Calculated properties

crystal & symmetry & system & functional & computed band gap [eV] \\
\hline
CrNb$_{4}$ & I4/m & with the lattice vectors of TaNb$_{4}$ & LAK & 0.00 \\